corundum-type gallium sesquioxide, chlorine-for-oxygen substitution (Cl_{O}), charge +1 by r2SCAN → on-site force constant of Cl (softest direction) 7.2 eV/Å², on-site force constant of Cl (intermediate direction) 15.8 eV/Å², on-site force constant of Cl (stiffest direction) 22.2 eV/Å²